Computed values

LiOs₂Rh₂ (space group R3̄m, No. 166) by r2SCAN meta-GGA -> heat of formation -0.03 eV per atom
Sc₂Nb₃ (space group I4/mmm, No. 139) by DFT (PBE) -> heat of formation 0.21 eV per atom